Calculated properties

According to rVV10, Ta2HfSiC4 (R3m) (remark: doubtful: the average over energy may be far from the value at the Fermi level itself, and can even change the other way) has a density of states within about 0.2 eV of the Fermi level of 0.182 states/eV per atom.